Calculated properties

Formula	Symmetry	Case	Method	Remark	Isotropic hyperfine constant a(²⁹Si) [MHz]	Anisotropic ²⁹Si hyperfine constant b (A∥ = a + 2b) [MHz]
4H-carborundum	-	Cl_C–C_Si pair, 4H polytype, charge +2, spin 1/2, on the hexagonal site of Si and the quasi-cubic site of C, about Cs symmetry, nucleus: Si with 4 C at 1.87 to 1.91 Å, 2.61 Å from the atom with the most spin, mean of 2 alike	DD-PBE0 on HSE06 geometries	the isotropic part lacks core polarization	-54.5	-3.37
c-elemental silicon	-	Mn_i–Au_Si pair, charge -1, spin 5/2, about C3v symmetry, nucleus: Si with 4 Si at 2.32 to 2.36 Å, 4.82 Å from the atom with the most spin, mean of 3 alike	DD-PBE0 on HSE06 geometries	sensitive to the k-mesh; the isotropic part lacks core polarization	-11.6	-1.21
zinc-blende SiGe	F-43m	Nb on Si's site, an ordered alloy, charge 0, spin 1/2, about D2d symmetry, nucleus: Si with 4 Ge at 2.39 to 2.40 Å, 7.85 Å from the atom with the most spin, mean of 8 alike	HSE	the isotropic part lacks core polarization	-0.73	0.09
beta-Si3N4	P63/m	C on Si's site next to Ge on Si's site, charge -1, spin 1/2, about C1 symmetry, nucleus: Si with 4 N at 1.73 to 1.75 Å, 2.71 Å from the atom with the most spin	DD-PBE0 on HSE06 geometries	the isotropic part lacks core polarization	-21.6	-2.23
alpha-quartz silicon dioxide	P3221, No. 154	Hf_Si–B_Si pair, charge 0, spin 1/2, about C1 symmetry, nucleus: Si with 4 O at 1.61 to 1.63 Å, 3.89 Å from the atom with the most spin	r²SCAN on HSE06 geometries	the isotropic part lacks core polarization	1.57	-0.15